## InGaZnO4 (amorphous), Zn atom (bonded to 4 O at 1.93 to 2.07 Å), defect-free, melt-quenched sample 4
LAK on r2SCAN geometries results
remark: such values missed their lab check; a learned potential made the glass
⁶⁷Zn quadrupolar coupling constant C_Q: 17.4 MHz